First-principles data

| crystal | theory | remark | result |
|---|---|---|---|
| BeTe (100) with a NbIr3 (100) overlayer, lattice match 2 | r2SCAN+rVV10 | this method failed a lab check: work of separation | work of separation 3.07 J/m² |
| P-3m1 SnS2(0001) on P21/m PbTi3O7(001) | r2SCAN+rVV10 | - | work of separation 0.475 J/m²; shortest distance across 2.72 Å; interface dipole -0.661 eV |
| Pmmn RuB2(001) on P42/mnm SnO2(101) | r2SCAN+rVV10 | this method failed a lab check: work of separation | work of separation 2.20 J/m² |
| SnO2 (100) with a TiB2 (10-12) overlayer | r2SCAN+rVV10 | this method failed a lab check: work of separation | work of separation 3.99 J/m² |